Compound  Space group  Method  Result  experiment
Sn  Imma  DFT (PBE)  density 6.949 g/cm³; mean distance to the nearest neighbour 3.077 Å; lattice constant a 5.745 Å; lattice constant b 6.116 Å; lattice constant c 3.229 Å; shortest distance from Sn to another atom 3.077 Å  Sn (white (β), I41/amd): density 7.28 g/cm³ (298 K)
SnCO₄  Cc  DFT (PBEsol)  density 4.493 g/cm³; mean distance to the nearest neighbour 1.488 Å; lattice constant a 7.970 Å; lattice constant b 4.921 Å; lattice constant c 7.729 Å; β of the conventional cell 108.3 °  -